C15 Ir2Zr by r2SCAN meta-GGA → optical reflectivity R at 450 nm 68 %, optical reflectivity R at 550 nm 70 %, optical reflectivity R at 633 nm 66 %, optical reflectivity R at 650 nm 67 %
InPt2La2 [Cmmm, No. 65] by r2SCAN meta-GGA → absorption cross section per unit volume of a small sphere in water from 400 to 700 nm 17 μm²/μm³, absorption cross section per unit volume of a small sphere in water from 700 to 1350 nm 6.6 μm²/μm³
Fr2NbBr4Cl2 [I4/mmm] by r2SCAN+rVV10 → conduction-band effective mass parallel to the ab plane 3.6 m0, effective mass of electrons along the crystallographic c axis 2.0 m0
MnSr2KBr8 [P2/m, No. 10] by r2SCAN+U+rVV10 → effective mass of electrons 17.00 m0
Li6WO6 [R-3] by r2SCAN shifted to the HSE06 gap → static index of refraction (electronic only) 1.89, ion-clamped dielectric constant 3.59, 589 nm refractive index 1.94, long-wavelength Δn 0.000, Δn at 589 nm 0.001, Abbe coefficient 28
FrAgH2 [Fd-3m] by r2SCAN meta-GGA → conduction-band density-of-states effective mass 0.24 m0, effective DOS N_c (T = 300 K) 2.9e+18 per cm³, gap to the next-higher conduction band 1.39 eV, hole effective mass 1.4 m0, density of states effective mass of holes 8.9 m0, effective DOS N_v (T = 300 K) 6.6e+20 per cm³
CeTiO3Br [C2/m] by r2SCAN+U shifted to the HSE06 gap → refractive index n for 589 nm light polarised at 51° to the c axis 2.04, refractive index n_b at 589 nm 2.05, principal refractive index at 589 nm (35° from a) 2.13
BiNa4H [C2/m, No. 12] by r2SCAN+rVV10 → ΔH_f -0.37 eV atom⁻¹
SnCa2Cs3Cl9 [P-3m1, No. 164] by r2SCAN+rVV10 → m_h* (ab plane) 4.5 m0, hole mass parallel to the c-axis 42 m0
Tl8Se3Br2 [C2/m, No. 12] by r2SCAN+rVV10 → DOS-weighted average of E − E_VBM over occupied Br 4p states -3.06 eV
Cu2Sc5 [C2/c, No. 15] by r2SCAN meta-GGA → mean Bader basin volume V_Bader of Sc 14.9 Å3, mean Bader basin volume V_Bader of Cu 33.3 Å3
Pd9InBi2 [P4/mmm] by r2SCAN meta-GGA → optical reflectivity R at 450 nm 65 %, optical reflectivity R at 550 nm 66 %, optical reflectivity R at 633 nm 67 %, optical reflectivity R at 650 nm 67 %